Task: estimate the HSE06 result for Ru on the In site (Ru_In) in bixbyite indium(III) oxide (charge +1, spin 1, on the In site with 6 O at a mean 2.18 Å, about Ci symmetry).
Answer: total net spin on indium atoms 0.04 electrons, total net spin on oxygen atoms 0.33 electrons and total net spin on ruthenium atoms 1.63 electrons

Task: estimate the PBEsol on HSE06 geometries result for a missing P atom paired with S on the P site (v_P–S_P) in zinc-blende indium phosphide (#216) (charge +1, spin 1/2, about C1 symmetry) (remark: this charge is never the stable one).
Answer: total net spin on indium atoms 0.63 electrons, total net spin on phosphorus atoms 0.35 electrons and total net spin on sulfur atoms 0.02 electrons